r2SCAN ΔSCF on r2SCAN+rVV10 geometries run on silanol-terminated α-quartz SiO2(0001) slab (geminal SiOH: 9.7 nm⁻²), surface O atom (bonded to Si, and to Si of the adsorbate; accepting an H bond from O; 0.1 Å above the adsorbate-free surface's top heavy atom) beside the adsorbed product of the step O-H* + SiMe3(NMe2) → O-SiMe3* + HNMe2, coverage 0.70 per nm² (remark: its lab check passed, but had no case like this; the product may have lower forms) finished: core-level O 1s binding energy (from the vacuum level of the adsorbate-free surface, calibrated to one measured line) = 537.67 eV, core-level O 1s binding-energy shift (relative to the substrate's own line) = -0.34 eV, initial-state part of the O 1s shift (relative to the substrate's own line) = -0.22 eV, final-state (screening) part of the O 1s shift (relative to the substrate's own line) = -0.12 eV